Computed values

[DFT-LDA] potassium strontium phosphide (KSrP) (No. 216) (remark: doubtful): hole mass (harmonic mean over directions) = 1.247 m_e
[rMS-RPBEl] TlAu2Sb (Pm) (remark: doubtful): mean Fermi velocity = 8.805 10⁵ m/s